Calculated properties

Task: estimate the rev-vdW-DF2 result for a bilayer of BiTeI (Te-Bi-I from the bottom) in AbC BcA stacking (bottom-up stacking notation, uppercase anions) (remark: not checked against measurements).
Answer: Ev vs. top-surface vacuum level -6.070 eV and conduction band edge with respect to the vacuum level above the slab -4.874 eV

Task: estimate the optB86b-vdW result for a bilayer of α-In2Se3-type Al2Te3 (fourfold side down) in AbBcA CaAbC stacking (bottom-up stacking notation, uppercase anions) (remark: not checked against measurements; rough, as the gap is nearly or fully closed).
Answer: Ev vs. top-surface vacuum level -5.670 eV and conduction band edge with respect to the vacuum level above the slab -5.650 eV

Q: What does r²SCAN+rVV10 give for 4 layers of GaS stacked AbbA CaaC AbbA BccB (anion sites in capitals) (bottom-up stacking notation, uppercase anions) (remark: not checked against measurements)?
A: The vacuum-aligned VBM (upper-side vacuum as zero, at 0.03 of the Γ-to-K path) is -5.973 eV, the layer-resolved VBM weight (layer 1, numbered bottom to top) is 13 %, the layer-resolved VBM weight (layer 2, numbered bottom to top) is 36 %, the layer-resolved VBM weight (layer 3, numbered bottom to top) is 37 %, the layer-resolved VBM weight (layer 4, numbered bottom to top) is 14 % and the M-point conduction-band minimum (CBM) measured from the upper-surface vacuum level is -3.894 eV.

Q: What does optB86b-vdW give for a bilayer of GaSe-type GaInSe2 (Se-In-Ga-Se from the bottom) on ZrSe2 in AbC AbbA stacking (sites lettered from the bottom, anions in capitals, strained to a common lattice) (remark: not checked against measurements)?
A: The Ev vs. top-surface vacuum level is -5.551 eV and the conduction band edge with respect to the vacuum level above the slab is -4.967 eV.